First-principles data

compound; symmetry; system; functional; electron affinity [eV]; experiment
trigonal WSSe; P3̄m1; 2D sheet, thickness of 2 layers; PBE+D3(BJ); 3.40; -
MoSe2; -; neutral Se-on-Mo antisite in a sheet, 36-atom cell; DFT-LDA; 5.02; -
α-Ga2O3; R-3c; (10-11) surface, 4.2 Å film; PBE+D3; 4.82; Ga2O3 (C2/m): electron affinity 4 eV
trigonal GaIn₂SbAs₂(112̄0) slab; P3m1; 6.6 Å thick; revPBE+D3(BJ); 4.28; -
rhombohedral ZnCdAsI(112̄0) slab; R3m; 8.9 Å thick; GGA-PBEsol; 3.90; -
m-zirconia(010) slab; -; 7.9 Å thick; HSE06@PBE; 1.35; ZrO2 (phase not stated): electron affinity 2.5 eV
CuPt-ordered AlGaAs₂(112̄0) slab; R3m; 8.0 Å thick; DFT-LDA; 4.38; -
InAlPAs; Cc; (010) surface, 12.2 Å film; RPBE; 3.94; -